Computed values

According to rev-vdW-DF2//r2SCAN+rVV10, the reaction BH3(g) + H* → BH2* + H2(g) (exchange with a surface group; the two bonds swap partners) at a surface Si atom on unrelaxed (coherent) Si0.5Ge0.5(001)-(2×1) layer with the in-plane lattice of Si, −2.0% strain, H-terminated surface (2.36 nm² cell) (remark: not checked against measurements; one random arrangement of the alloy; other bonds change too) has a reaction energy (from the separated reactants to the separated products) of -0.17 eV, a reaction energy (from the separated reactants to the adsorbed products, before desorption) of -0.22 eV and a desorption energy of the gaseous product of 0.04 eV.